| Formula | Case | Theory | Remark | Log10 of the backward rate constant in s⁻¹ (300 °C, per site at unit coverages) |
|---|---|---|---|---|
| elementary step acac* + N$_{2}$H$_{4}$* -> Hacac* + NH$_{2}$NH* on the Mo(110) surface | Hacac: acetylacetone (enol), acac: acetylacetonate | harmonic transition-state theory on rev-vdW-DF2 | this method missed its lab check on barriers | 6.2 |
| chlorine transfer from adsorbed MoCl$_{3}$ to the Si-terminated (10$\bar{1}$1) surface of hexagonal MoSi$_{2}$ to form adsorbed MoCl$_{2}$ | - | harmonic transition-state theory on optB88-vdW//rev-vdW-DF2 | the same calculation in rev-vdW-DF2 missed its lab check on barriers; a bond is so stretched that an adsorbate may be little more than its pieces; no saddle, as the path falls straight to the products | 5.6 |
| SiHOH* → SiOH* + H* on Ru(10$\bar{1}$1) | - | harmonic transition-state theory on rev-vdW-DF2 | this method missed its lab check on barriers | 5.0 |